{"formula": "ordered MgSn0.5Si0.5N2", "sg": "Pc", "case": "neutral N vacancy (site 1 of 4), supercell size: 32 atoms, reference: pure elements", "xc": "PBE+D3", "remark": "doubtful: it includes the strain energy of another functional's geometry", "defect formation energy [eV]": 5.0}